First-principles data

formula & system & method & remark & result \\
\hline
interstitial H in amorphous In-Ga-Zn oxide (In:Ga:Zn = 2:1:3) & charge -1, with H bonded to Ga at 1.58 Å, Ga at 1.97 Å, and 2.42 Å from the nearest O & r2SCAN & a learned potential made the glass; this method's wavenumbers just missed their lab check & highest harmonic wavenumber of H 1875 cm-1; Bader charge of H -0.44 e \\
gas-phase dissociation Ru(EtCp)Me(CO)⁻ → RuMe(CO)⁻ + EtCp & - & ωB97M-V//ωB97X-D3(BJ) & not checked against measurements; a ground state's spin is unsure & dissociation energy at 0 K 3.97 eV \\
a shorted capacitor of polar (Pca21) HfO2 (111) between W-ended WN(0001) electrodes & 6 cation planes thick, NiAs-type WN strained to fit the film, abrupt single-domain model, polarization counted from cubic fluorite & LDA on r2SCAN+rVV10 geometries & the same calculation in r2SCAN+rVV10 missed its lab check; the electrode is strained by up to 5.0%; includes any change in the interface's bonding & change in the electron barrier on polarization switching (pointing away from the electrode minus toward it) -0.65 eV \\
amorphous InGaZnO4 & O atom (neighbours Zn at 2.05 Å (which has 4 O), In at 2.14 Å (5 O), In at 2.17 Å (6 O), In at 2.43 Å (5 O); 2.58 Å from the defect) at an O vacancy (charge +1; the missing O was bonded to 1 In, 1 Ga and 1 Zn; nearest metals In at 1.9 Å, Zn at 2.1 Å, Ga at 2.3 Å, In at 3.0 Å and In at 3.4 Å) & r2SCAN & not checked against measurements; a learned potential made the glass; it may ionize in a larger cell; this form is never the stable one in HSE06 & isotropic ¹⁷O hyperfine coupling -55.3 MHz; principal ¹⁷O hyperfine value (smallest in size) -45.7 MHz; principal ¹⁷O hyperfine value (middle in size) -46.1 MHz; principal ¹⁷O hyperfine value (largest in size) -74.1 MHz \\